DFT results

ZnV4GaC2 in P-6m2, on the lattice of MgV4GaC2 by DFT-r2SCAN => electronic density of states near the Fermi level (within about 0.2 eV) 0.541 states/eV per atom
V3InO6 in R3 by DFT-HSE06 => magnetization M 0.60 μ_B/atom
MgSc2Rh in P4mm, 6 GPa by DFT-r2SCAN (remark: without LO-TO splitting) => maximum zone-center phonon frequency (no LO-TO splitting) 322 1/cm
Na2ZnSiSe4 in I-42m by HSEsol => computed energy band gap 2.95 eV
Pb2MgSnS4 in Pmm2, with the lattice vectors of Pb2CdSnS4 by DFT-r2SCAN => average nearest-neighbour interatomic distance 2.802 Å, mean distance d_avg of the 6 nearest atoms from the Mg site 2.783 Å
Tl2In3P3S3 in Pm by r²SCAN+SOC => computed lowest direct bandgap 0.658 eV
Ti2MoGa2 in C2/m by MS0 => formation energy -0.36 eV per atom
SnZrCl6 in R-3, with the lattice vectors of SnZrBr6 by HSEsol => computed lowest direct bandgap 3.359 eV